amorphous SiO2 with one OH group per six Si atoms (Si36O75H6 model), reaction Si-OH + CH3OH → Si-OCH3 + H2O of one molecule with one Si-OH bond, mean over 3 typical bonds | PBE0-D3(BJ) on r²SCAN+rVV10 geometries (remark: the same calculation in r2SCAN+rVV10 missed its lab check on reaction energies; the glass is a bond-switching model) | ΔE_rxn (vs. free molecule + empty glass, by-product removed to the gas phase, negative = favourable): 0.08 eV
surface reaction SiH3CH3* → SiH2CH3* + H* on the (110) face of CsCl-type RuSi with mixed Ru–Si termination and 6.2 preadsorbed CO per nm², 0.97 nm² cell | rev-vdW-DF2 (remark: not checked against measurements; it may split as it lands) | ΔEr (each adsorbed species calculated separately): -0.27 eV
elementary step SiH3OC(CH3)(CHC(CH3)(O))(ads) → acac(ads) + SiH3(ads) on the Ru(10-11) surface, acac: acetylacetonate | r²SCAN+rVV10//rev-vdW-DF2 (remark: not checked against measurements; a lower, chelated state may have been missed) | ΔEr (each adsorbed species calculated separately): -4.15 eV
loss of one H atom from adsorbed Si2H6 to the Ir(211) surface, leaving SiH3SiH2* and H*, at a fluorine precoverage of 12.8 atoms per nm², 1.09 nm² cell | RPBE//rev-vdW-DF2 (remark: not checked against measurements; the layer rearranges into a higher form than its reference, and a lower one may exist; a pose with a barely broken bond is lower; an adsorbed state may be short-lived; it may split as it lands; an adsorbate has partly split) | ΔEr (each adsorbed species calculated separately): -0.70 eV